Simulation summary

Within HSE06, BaAcFeO4 (No. 107) is found to have a maximum absolute site-projected moment within Fe spheres of 3.96 μB and a maximum absolute site-projected moment within O spheres of 0.12 μB.